{"compound": "clean (111) surface of copper", "system": "P atom (bonded to 3 O and C) of intact adsorbed BuPO3H2, coverage 0.67 per nm²", "method": "RPBE ΔSCF on r2SCAN+rVV10 geometries", "remark": "not checked against measurements", "core-level P 2p3/2 binding-energy shift (relative to P bonded to 3 O and C in gaseous BuPO3H2, after adding the adsorbate-free surface's work function) [eV]": -0.67}
{"compound": "bare (11-20) face of 4H-SiC", "system": "P atom (in PH2; bonded to 2 H, and to C of the surface) of reacted PH3 (split into PH2 (on C) and H (on Si)), coverage 0.93 per nm²", "method": "PBEsol ΔSCF on r2SCAN+rVV10 geometries", "remark": "not checked against measurements; other products may be lower", "core-level P 2p3/2 binding-energy shift (relative to P bonded to 3 H in gaseous PH3) [eV]": -0.53}